beta-Ga2O3 (space group C2/m), Ta on Ga's site, charge +2, on the Ga site with 6 O at 1.94 to 2.07 Å, atom: Ga with 6 O at 1.90 to 2.18 Å, 3.1 Å from the defect by PBEsol ΔSCF on r²SCAN geometries (remark: such values missed their lab check, which had only other elements) => Ga 2p XPS chemical shift vs. the equivalent site in the defect-free crystal 0.93 eV, Ga 2p core-level binding energy shift relative to the average over Ga sites in the perfect crystal 0.86 eV
amorphous InGaZnO4 of low density (5.24 g/cm³), Ga atom (neighbours O at 1.82, 1.85, 1.86 and 1.91 Å; nearest metal Ga at 2.76 Å; 1.93 Å from the defect) at an O vacancy (charge +2; the missing O was bonded to 1 In and 2 Ga; nearest metals Ga at 1.9 Å, Ga at 2.2 Å, In at 2.7 Å, Ga at 3.2 Å and Zn at 3.5 Å) by r²SCAN ΔSCF (remark: not checked against measurements; a learned potential made the glass; without the cell's charged background, about 0.2 eV higher per unit of positive charge) => Ga 2p core-level binding energy shift relative to the Ga average in the defect-free film 0.85 eV
amorphous oxide with a metal composition of In:Ga:Zn = 1:4:1, nearest metal to an H on metal at an O vacancy holding two H (charge 0) by HSE06 ΔSCF on r²SCAN geometries (remark: not checked against measurements; a learned potential made the glass) => mean Ga 2p core-level binding-energy shift over 4 Ga sites (relative to the Ga mean in the defect-free film) -0.20 eV, minimum Ga 2p core-level binding-energy shift over 4 Ga sites (relative to the Ga mean in the defect-free film) -0.57 eV, ΔBE(Ga 2p) relative to the Ga mean in the defect-free film (max of 4 Ga sites) -0.01 eV, Ga 2p ΔBE spread (1σ over the 4 selected sites that are Ga) 0.25 eV
baddeleyite (ZrO2), oxygen-site vacancy adjacent to a substitutional gallium impurity at the zirconium site, charge +1, on the O site with 3 Zr at 2.05 to 2.16 Å, atom: Ga with 5 O at 1.92 to 2.27 Å, part of the defect by HSE06 ΔSCF on r²SCAN geometries (remark: such values missed their lab check, which had only other elements) => Ga 2p core-level binding energy shift relative to substitutional Ga on the Zr site in charge state -1 0.53 eV
amorphous oxide with a metal composition of In:Ga:Zn = 1:2:1, nearest metal to an H on metal at interstitial H (charge -1) by HSE06 ΔSCF on r²SCAN geometries (remark: not checked against measurements; a learned potential made the glass; without the cell's charged background, about 0.2 eV higher per unit of positive charge; most sites include a lasting rearrangement of the glass; most sites probably have a lower form) => mean Ga 2p core-level binding-energy shift over 5 Ga sites (relative to the Ga mean in the defect-free film) -0.43 eV, minimum Ga 2p core-level binding-energy shift over 5 Ga sites (relative to the Ga mean in the defect-free film) -0.67 eV, ΔBE(Ga 2p) relative to the Ga mean in the defect-free film (max of 5 Ga sites) 0.13 eV, mean Zn 2p core-level binding-energy shift over 8 Zn sites (relative to the Zn mean in the defect-free film) -0.07 eV, minimum Zn 2p core-level binding-energy shift over 8 Zn sites (relative to the Zn mean in the defect-free film) -0.52 eV, ΔBE(Zn 2p) relative to the Zn mean in the defect-free film (max of 8 Zn sites) 0.28 eV
amorphous In-Ga-Zn oxide (In:Ga:Zn = 2:1:2), Ga atom (neighbours O at 1.82, 1.87, 1.91 and 1.96 Å; nearest metal Zn at 2.85 Å; 2.78 Å from the defect) at an O vacancy (charge +2; the missing O was bonded to 1 In and 2 Ga; nearest metals Ga at 2.6 Å, In at 2.7 Å, Ga at 2.8 Å, Zn at 3.3 Å and Ga at 3.3 Å) by r²SCAN ΔSCF (remark: not checked against measurements; a learned potential made the glass; without the cell's charged background, about 0.2 eV higher per unit of positive charge) => Ga 2p core-level binding energy shift relative to the Ga average in the defect-free film 0.68 eV
amorphous oxide with a metal composition of In:Ga:Zn = 1:3:2, Ga atom (neighbours O at 1.84, 1.85 and 1.90 Å; H at 1.53 Å; nearest metal Ga at 2.83 Å; 1.53 Å from the defect) at an O vacancy holding one H (charge -1; as H on metal; the missing O was bonded to 3 Ga; nearest metals Ga at 1.6 Å, Ga at 1.8 Å, Ga at 2.1 Å, Ga at 3.4 Å and Ga at 3.6 Å) by LAK ΔSCF on r²SCAN geometries (remark: not checked against measurements; a learned potential made the glass; metals trap two of the electrons, and in HSE06 such forms are almost never as stable as charge +1; without the cell's charged background, about 0.2 eV higher per unit of positive charge) => Ga 2p core-level binding energy shift relative to the Ga average in the defect-free film -0.50 eV
amorphous Ga-Zn mixed oxide with a molar Ga-to-Zn ratio of 1:1, Ga atom (with a share of the trapped electrons; neighbours O at 1.88, 1.92 and 2.00 Å; nearest metal Ga at 2.41 Å; 2.68 Å from the defect) at interstitial H (charge -1; as a hydroxyl; nearest metals Ga at 2.4 Å, Ga at 2.5 Å, Zn at 2.5 Å, Ga at 2.7 Å and Ga at 2.9 Å) by r²SCAN ΔSCF (remark: not checked against measurements; a learned potential made the glass; metals trap two of the electrons, and in HSE06 such forms are almost never as stable as charge +1; includes a lasting rearrangement of the glass; without the cell's charged background, about 0.2 eV higher per unit of positive charge) => Ga 2p core-level binding energy shift relative to the Ga average in the defect-free film -0.28 eV
amorphous oxide with a metal composition of In:Ga:Zn = 3:1:1, Ga atom (with a share of the trapped electrons; neighbours O at 1.87, 1.91 and 1.92 Å; nearest metal In at 2.66 Å; 1.61 Å from the defect) at an O vacancy (charge 0; the missing O was bonded to 3 In and 1 Ga; nearest metals Ga at 1.6 Å, In at 1.8 Å, In at 2.4 Å, In at 2.7 Å and In at 3.4 Å) by r²SCAN ΔSCF (remark: not checked against measurements; a learned potential made the glass) => Ga 2p core-level binding energy shift relative to the Ga average in the defect-free film -0.26 eV
β-Ga2O3(-201) capped with amorphous Al2O3, Ga atom (bonded to 1 H at 1.75 Å and 3 O at 1.79 to 1.83 Å; bonded to the added H; 0.5 Å into the β-Ga2O3 from the interface) at an O vacancy with added H (charge +1; 1.0 Å into the β-Ga2O3 from the interface) in a stack by r²SCAN ΔSCF on HSE06 geometries (remark: atoms' shifts narrowly missed their lab check; one small model of the interface; the glass has partly ordered) => core-level Ga 2p binding-energy shift (relative to the mean line inside the β-Ga2O3 without the defect) 0.67 eV
amorphous In-Ga mixed oxide with a molar In-to-Ga ratio of 1:1, Ga atom (with a share of the trapped electrons; neighbours O at 1.84, 1.94, 2.04 and 2.12 Å; nearest metal In at 2.76 Å; 1.73 Å from the defect) at an O vacancy (charge 0; the missing O was bonded to 3 In and 1 Ga; nearest metals Ga at 1.7 Å, In at 2.0 Å, In at 2.5 Å, In at 2.7 Å and In at 3.2 Å) by LAK ΔSCF on r²SCAN geometries (remark: not checked against measurements; a learned potential made the glass; it may ionize in a larger cell) => Ga 2p core-level binding energy shift relative to the Ga average in the defect-free film -0.97 eV
amorphous oxide with a metal composition of In:Ga:Zn = 2:3:1, Ga atom (with a share of the trapped electrons; neighbours O at 1.85, 1.91 and 1.95 Å; nearest metal In at 2.75 Å; 1.55 Å from the defect) at an O vacancy (charge 0; the missing O was bonded to 2 In, 1 Ga and 1 Zn; nearest metals Ga at 1.6 Å, In at 1.7 Å, Zn at 2.1 Å, In at 2.5 Å and In at 3.5 Å) by HSE06 ΔSCF on r²SCAN geometries (remark: not checked against measurements; a learned potential made the glass) => Ga 2p core-level binding energy shift relative to the Ga average in the defect-free film -0.75 eV
bilayer of a-HfO2 on top of a-InGaZn4O7, Ga atom (bonded to 3 O at 1.84 to 1.94 Å and 1 N at 1.86 Å; bonded to the added N; 0.2 Å into the amorphous HfO2 from the interface) at an O vacancy with 2 N in place of 2 O beside it (charge +2; 0.8 Å into the amorphous InGaZn4O7 from the interface) in a stack by r²SCAN ΔSCF on HSE06 geometries (remark: atoms' shifts narrowly missed their lab check; one small model of the interface; includes a wider rearrangement of the stack; atoms move off their sites; includes this model's interface dipole) => Ga 2p binding energy shift relative to the average inside the defect-free amorphous InGaZn4O7 -0.12 eV
amorphous Ga-Zn mixed oxide with a molar Ga-to-Zn ratio of 5:1, Ga atom (with a share of the trapped electrons; neighbours O at 1.91, 1.93 and 1.93 Å; nearest metal Zn at 2.54 Å; 1.61 Å from the defect) at an O vacancy (charge 0; the missing O was bonded to 2 Ga and 2 Zn; nearest metals Zn at 1.6 Å, Ga at 1.6 Å, Zn at 2.2 Å, Ga at 2.3 Å and Ga at 3.2 Å) by r²SCAN ΔSCF (remark: not checked against measurements; a learned potential made the glass) => Ga 2p core-level binding energy shift relative to the Ga average in the defect-free film -0.66 eV
amorphous oxide with a metal composition of In:Ga:Zn = 2:1:1, Ga atom (with a share of the trapped electrons; neighbours O at 1.84, 1.98 and 2.01 Å; nearest metal Zn at 2.45 Å; 1.68 Å from the defect) at an O vacancy (charge 0; the missing O was bonded to 1 In, 1 Ga and 1 Zn; nearest metals Zn at 1.5 Å, Ga at 1.7 Å, In at 2.1 Å, Ga at 2.9 Å and Zn at 3.5 Å) by HSE06 ΔSCF on r²SCAN geometries (remark: not checked against measurements; a learned potential made the glass) => Ga 2p core-level binding energy shift relative to the Ga average in the defect-free film -0.21 eV
amorphous In-Ga-Zn oxide (In:Ga:Zn = 4:2:3), Ga atom (neighbours O at 1.84, 1.84, 1.86 and 1.89 Å; nearest metal In at 2.99 Å), defect-free, quenched sample 1 by r²SCAN ΔSCF (remark: not checked against measurements; a learned potential made the glass) => Ga 2p core-level binding energy shift relative to the Ga average in the defect-free film 0.13 eV